[DFT (r2SCAN)] (010)-oriented Y2GeAs surface (Cmcm, orthorhombic): work function = 3.8 eV